We ran RPBE on Re diffusion along the symmetrical [11̄0] tilt boundary (Σ = 3, (112) boundary plane) in body-centred cubic Mo (remark: the same calculation in r2SCAN missed its lab check) and found that its segregation energy referenced to the solute's lowest-energy site in bulk Mo (negative values favor segregation) is -0.15 eV.